Calculated properties

Q: What does hybrid DFT (HSE06) give for silver incorporated on the silicon sublattice in zinc blende SiGe (an ordered alloy, charge -2, spin 1/2, about C1 symmetry, nucleus: Ge with 4 Si at 2.40 to 2.41 Å, 3.89 Å from the atom with the most spin) (remark: the isotropic part lacks core polarization)?
A: The ⁷³Ge isotropic HF parameter a is -13.5 MHz and the anisotropic ⁷³Ge hyperfine coupling constant b (A∥ = a + 2b) is -1.86 MHz.

Task: estimate the DD-PBE0 on HSE06 geometries result for Mn on Ge's site in rutile GeO2 [P42/mnm] (charge 0, spin 3/2, about D2h symmetry, nucleus: Ge with 6 O at 1.87 to 1.91 Å, 3.43 Å from the atom with the most spin, mean of 4 alike) (remark: the isotropic part lacks core polarization).
Answer: ⁷³Ge isotropic HF parameter a -0.89 MHz and anisotropic ⁷³Ge hyperfine coupling constant b (A∥ = a + 2b) -0.09 MHz

Task: estimate the r2SCAN on HSE06 geometries result for a pair made of calcium incorporated on the aluminum sublattice and germanium incorporated on the aluminum sublattice in wurtzite aluminum nitride [#186] (charge +1, spin 1/2, about C1 symmetry, nucleus: Ge with 4 N at 1.81 to 1.88 Å, part of the defect, 5.25 Å from the atom with the most spin) (remark: the isotropic part lacks core polarization).
Answer: ⁷³Ge isotropic HF parameter a -0.26 MHz and anisotropic ⁷³Ge hyperfine coupling constant b (A∥ = a + 2b) -0.05 MHz

Q: What does r2SCAN on HSE06 geometries give for Ru on Ge's site in diamond-cubic Ge [Fd-3m] (at the measured lattice, charge -1, spin 1/2, about C3v symmetry, nucleus: Ge with 4 Ge at 2.44 to 2.45 Å, 8.08 Å from the atom with the most spin, mean of 3 alike) (remark: sensitive to the k-mesh; the isotropic part lacks core polarization)?
A: The ⁷³Ge isotropic HF parameter a is -10.6 MHz and the anisotropic ⁷³Ge hyperfine coupling constant b (A∥ = a + 2b) is -0.28 MHz.

Task: estimate the PBEsol on HSE06 geometries result for a pair made of germanium incorporated on the lanthanum sublattice and a native oxygen interstitial in hexagonal lanthanum oxide [#164] (charge +2, spin 1/2, about C1 symmetry, nucleus: Ge with 4 O at 1.76 to 1.81 Å, part of the defect, 2.79 Å from the atom with the most spin) (remark: the isotropic part lacks core polarization).
Answer: ⁷³Ge isotropic HF parameter a 1.38 MHz and anisotropic ⁷³Ge hyperfine coupling constant b (A∥ = a + 2b) -0.04 MHz

Task: estimate the DD-PBE0 on HSE06 geometries result for Ge on Al's site next to Si on Al's site in alpha-Al2O3 [R-3c] (charge +1, spin 1/2, about C1 symmetry, nucleus: Ge with 5 O at 1.87 to 2.14 Å, part of the defect and with the most spin) (remark: this charge is never the stable one; the isotropic part lacks core polarization).
Answer: ⁷³Ge isotropic HF parameter a -1615 MHz and anisotropic ⁷³Ge hyperfine coupling constant b (A∥ = a + 2b) -3.15 MHz